Calculated properties

An O atom (bonded to 3 Ga at 1.88 to 1.92 Å) in amorphous InGaZnO$_4$ with a low mass density of 5.53 g cm⁻³ (pristine, quenched model 7) was studied in HSE06 on r2SCAN geometries (remark: such values missed their lab check; a learned potential made the glass), where its oxygen-17 quadrupolar coupling C_Q equals 5.64 MHz.